Calculated properties

- gas-phase dissociative electron attachment e⁻ + Pt(NH2)(acac) → Pt(acac)⁻ + NH2, acac: acetylacetonato: PBE0-D3(BJ)//ωB97X-D3(BJ) (remark: not checked against measurements) thermochemical threshold energy at 0 K 2.45 eV
- gas-phase dissociative ionization e⁻ + Mo(CO)4(py) → Mo(CO)3(py)⁺ + CO + 2 e⁻, py: pyridine: PBE0-D3(BJ)//ωB97X-D3(BJ) (remark: not checked against measurements) thermochemical threshold energy at 0 K 8.53 eV
- gas-phase ion-pair formation e⁻ + AlCl2(NEt2) → AlCl2⁻ + NEt2⁺ (rearranged) + e⁻: CCSD(T)//ωB97X-D3(BJ) (remark: not checked against measurements) thermochemical threshold energy at 0 K 6.82 eV
- gas-phase dissociative ionization e⁻ + BMe2(tBu) → BMe(tBu)⁺ + CH3 + 2 e⁻: ωB97M-V//ωB97X-D3(BJ) (remark: not checked against measurements) thermochemical threshold energy at 0 K 10.13 eV